Computed values

Zn4In3HgAl4 (I4mm, #107) by PBEsol -> volume per atom 18.6 Å³/atom